DFT results

Compound & Symmetry & Theory & Result \\
\hline
TlAgS & #62 & r²SCAN & average atomic basin volume of thallium from Bader analysis 28.2 Å^3; average atomic basin volume of silver from Bader analysis 20.4 Å^3; average atomic basin volume of sulfur from Bader analysis 24.4 Å^3 \\
Ba$_{2}$RhP & #160 & r2SCAN+rVV10 & average atomic basin volume of barium from Bader analysis 45.5 Å^3; average atomic basin volume of rhodium from Bader analysis 23.2 Å^3; average atomic basin volume of phosphorus from Bader analysis 23.2 Å^3 \\
TiW3N4 & Pm-3m & r²SCAN & average atomic basin volume of titanium from Bader analysis 7.8 Å^3; average atomic basin volume of tungsten from Bader analysis 11.1 Å^3; average atomic basin volume of nitrogen from Bader analysis 9.6 Å^3 \\
Ca$_{2}$CuAl$_{3}$ & #194 & r²SCAN & average atomic basin volume of calcium from Bader analysis 14.2 Å^3; average atomic basin volume of copper from Bader analysis 23.5 Å^3; average atomic basin volume of aluminum from Bader analysis 22.6 Å^3 \\
Ti5B2Bi & I4/mcm & r²SCAN & average atomic basin volume of titanium from Bader analysis 11.7 Å^3; average atomic basin volume of boron from Bader analysis 14.7 Å^3; average atomic basin volume of bismuth from Bader analysis 33.1 Å^3 \\
Sr$_{6}$Mg$_{7}$ & #166 & r²SCAN & average atomic basin volume of strontium from Bader analysis 30.9 Å^3; average atomic basin volume of magnesium from Bader analysis 40.1 Å^3 \\
ScMn6Si6 & P6/mmm & r²SCAN & average atomic basin volume of scandium from Bader analysis 10.2 Å^3; average atomic basin volume of manganese from Bader analysis 11.2 Å^3; average atomic basin volume of silicon from Bader analysis 15.2 Å^3 \\
Rh2Zn2Ga & P4/mbm & r²SCAN & average atomic basin volume of rhodium from Bader analysis 17.7 Å^3; average atomic basin volume of zinc from Bader analysis 12.6 Å^3; average atomic basin volume of gallium from Bader analysis 13.7 Å^3 \\
RaBeSiO$_{4}$ & #8 & r²SCAN & average atomic basin volume of radium from Bader analysis 28.4 Å^3; average atomic basin volume of beryllium from Bader analysis 1.3 Å^3; average atomic basin volume of silicon from Bader analysis 2.8 Å^3; average atomic basin volume of oxygen from Bader analysis 16.3 Å^3 \\
Sc$_{3}$MnRh$_{4}$ & #123 & r²SCAN & average atomic basin volume of scandium from Bader analysis 9.9 Å^3; average atomic basin volume of manganese from Bader analysis 11.5 Å^3; average atomic basin volume of rhodium from Bader analysis 21.5 Å^3 \\
La$_{6}$Al$_{7}$ & #166 & r²SCAN & average atomic basin volume of lanthanum from Bader analysis 26.9 Å^3; average atomic basin volume of aluminum from Bader analysis 23.8 Å^3 \\
Ta$_{2}$VMo & #225 & r²SCAN & average atomic basin volume of tantalum from Bader analysis 17.2 Å^3; average atomic basin volume of vanadium from Bader analysis 12.3 Å^3; average atomic basin volume of molybdenum from Bader analysis 19.3 Å^3 \\